Calculated properties

| Crystal | Symmetry | Case | Method | Remark | Result |
|---|---|---|---|---|---|
| Cu | Fm-3m | Ir-C pair (Ir on Cu's site and interstitial C), 108-site supercell, 3.16 Å apart, sharing 3 host neighbours, C beside 6 Cu | DFT-r2SCAN | not checked against measurements | binding energy (positive for attraction) -0.101 eV |
| amorphous InGaZnO_x (In/Ga/Zn molar ratio 4/1/1) | - | O atom (bonded to 2 In and 1 Ga; 3.85 Å from the defect) at an O vacancy (charge +2; the missing O was bonded to 4 In; nearest metals In at 2.0 Å, In at 2.6 Å, In at 2.6 Å, In at 2.7 Å and In at 3.6 Å) | LAK on r²SCAN geometries | such values missed their lab check; a learned potential made the glass; includes a lasting rearrangement of the glass | oxygen-17 quadrupolar coupling C_Q 5.52 MHz |